We ran r2SCAN+rVV10 on a-Si74C26 (density 2.487 g/cm³) (remark: a learned potential made the glass; this method failed its lab check; its conductivities tend to be low) and found that its κAF at 600 K is 0.896 W m-1 K-1. We ran r2SCAN+rVV10 on a-Ge18As5Te40S37 (at.%) (remark: a learned potential made the glass; the alloy has partly unmixed; this method failed its lab check; its conductivities tend to be low) and found that its κAF at 100 K is 0.119 W m-1 K-1, its κAF at 150 K is 0.126 W m-1 K-1, its κAF at 200 K is 0.130 W m-1 K-1, its κAF at 250 K is 0.132 W m-1 K-1, its κAF at 400 K is 0.135 W m-1 K-1 and its κAF at 500 K is 0.135 W m-1 K-1.